Calculated properties

| formula | symmetry | system | functional | remark | result |
|---|---|---|---|---|---|
| SrYPt2P2 | P-3m1 | (11-20) surface, 4.1 Å film | HSE06 | doubtful: it includes the strain energy of another functional's geometry | surface energy γ 1.26 J/m² |
| La12AgAu2Zn6Al3 | C2 | - | HSE06 | doubtful: it includes the strain energy of another functional's geometry | formation enthalpy -0.43 eV per atom |
| CaYS2 | P4/mmm | (110) surface, 11.0 Å film | MVS | - | calculated electronic band gap 0.00 eV |
| BiIn3Te6 | P2_1/m | - | v2-sregTM | doubtful: the gap is so narrow that the bands may be crossed or inverted | calculated electronic band gap 0.05 eV |